Calculated properties

| formula | system | method | remark | O 1s chemical shift in binding energy, referenced to the average of all O sites in the defect-free film [eV] |
|---|---|---|---|---|
| a-InGaZnO4 model prepared by cooling at 3 K/ps | O atom (neighbours Ga at 1.93 Å (which has 4 O), Zn at 1.93 Å (4 O), In at 2.10 Å (5 O), Zn at 2.34 Å (5 O); H at 2.04 Å; 1.78 Å from the defect) at an O vacancy holding one H (charge -1; as H on metal; the missing O was bonded to 1 In, 1 Ga and 2 Zn; nearest metals Ga at 1.2 Å, Ga at 1.7 Å, Ga at 2.8 Å, Zn at 3.0 Å and In at 3.3 Å) | HSE06 ΔSCF on r2SCAN geometries | not checked against measurements; a learned potential made the glass; it may ionize in a larger cell; metals trap two of the electrons, and in HSE06 such forms are almost never as stable as charge +1; without the cell's charged background, about 0.2 eV higher per unit of positive charge | -0.75 |